Calculated properties

[vdW-DF3-opt2] TiTe2Se (P21/m) (remark: doubtful: it includes the strain energy of another functional's geometry): energy of mixing from TiSe3 and TiTe3 in the P21/m structure = -23.79 meV/atom